Calculated properties

SnPbZrNbO6 (Imm2, #44), -1.5% strain applied along the [100] axis / DFT-r2SCAN / lattice constant a 5.704 Å / lattice constant b 5.887 Å / lattice constant c 8.404 Å / density 7.132 g/cm³ / mean distance to the nearest neighbour 2.079 Å / shortest distance from Sn to its first shell of neighbours 2.378 Å
L10 NiZn (P4/mmm) / DFT-PBE / formation energy -0.3 eV per atom
CuAlTi2O6 (P4/mmm, #123) / SevenNet-0 (machine-learned potential) (remark: without LO-TO splitting) / highest zone-center phonon frequency 839 cm⁻¹
defect chalcopyrite zinc gallium selenide, ε_biax = +3% in the (001) plane / DFT-PBE (remark: doubtful) / static dielectric constant 11
ordered Ga0.5In0.5As0.5Sb0.5 (R3m, #160) / rev-vdW-DF2 (remark: without LO-TO splitting) / highest zone-center phonon frequency 209 cm⁻¹
NbNi4 (I4/m) / PBE+D2 / density of states within about 0.2 eV of the Fermi level 1.076 states/eV per atom
ScNbB4 (P6/mmm, #191) / DFT (LDA) / density of states within about 0.2 eV of the Fermi level 0.155 states/eV per atom
ordered NbAs0.25P0.75 (Pmm2, #25), ε_biax = +2% in the (001) plane / DFT-PBEsol / density of states within about 0.2 eV of the Fermi level 0.153 states/eV per atom / energy relative to the unstrained cell 14.26 meV/atom / mean in-plane stress, positive in tension 7.201 GPa